Computed values

crystal	system	functional	remark	result
α-quartz SiO<sub>2</sub>	(H<sub>i</sub> + H<sub>i</sub>) complex, charge state 0	r2SCAN	-	mean Bader charge on 4 O atoms at 2.4 Å from the defect centre -1.62 e; mean Bader charge on 2 O atoms at 2.5 Å from the defect centre -1.61 e; mean Bader charge on 2 Si atoms at 2.5 Å from the defect centre 3.23 e; mean Bader charge on 2 O atoms at 2.7 Å from the defect centre -1.62 e; mean Bader charge on 2 Si atoms at 2.8 Å from the defect centre 3.23 e; mean Bader charge on 2 Si atoms at 3.1 Å from the defect centre 3.23 e
excess oxygen atom in a-Ru<sub>50</sub>Ta<sub>50</sub>	in one cell, at the highest saddle of the easiest endless path, with nearby atoms Ta 2.01, Ta 2.05, Ru 2.11, Ru 2.29 Å away	r2SCAN	a learned potential made the glass	partial charge on oxygen from Bader analysis -1.21 e; approximate partial volume of O 8.5 Å³; max. displacement u<sub>max</sub> of the host atoms (reached by Ta) 0.50 Å
a-InGaZnO<sub>4</sub> with OH coverage of 6.9 nm⁻²	surface O atom (bonded to 2 Zn, and to Hf of the adsorbate; 0.2 Å below the adsorbate-free surface's top heavy atom) beside the adsorbed product of the step O-H* + O-HfCl3* → (O)2HfCl2* + HCl (earlier: HfCl4 binds at O-H and loses Cl as HCl), adsorbed at an areal density of 0.86/nm²	r²SCAN on r²SCAN+rVV10 geometries	one small patch, and a learned potential made the glass; the surface is metastable, as it has a lower form; the product may have lower forms	ground-state Bader charge of O -1.25 e; Q<sub>Bader</sub> of O (final state, incl. core-hole charge) -0.76 e
m-ZrO<sub>2</sub>	Cl<sub>O</sub>, q = -1, 3-fold coordinated O site, host O–Zr bond lengths 2.05–2.16 Å	r2SCAN	-	atoms-in-molecules (AIM) charge of one oxygen atom 3.3 Å from the defect's center -1.31 e; atoms-in-molecules (AIM) charge of one zirconium atom 3.3 Å from the defect's center 2.65 e; atoms-in-molecules (AIM) charge of one zirconium atom 3.5 Å from the defect's center 2.61 e; atoms-in-molecules (AIM) charge of one zirconium atom 4.0 Å from the defect's center 2.63 e; atoms-in-molecules (AIM) charge of one oxygen atom 4.4 Å from the defect's center -1.34 e; atoms-in-molecules (AIM) charge of one zirconium atom 4.6 Å from the defect's center 2.63 e